Task: estimate the PBE result for HfZrTi2O8 (I-4) (remark: doubtful: the cell and its end members may not have kept one structure).
Answer: energy of mixing from Hf3ZrO8 and ZrTi3O8 in the I-42m structure -56.84 meV/atom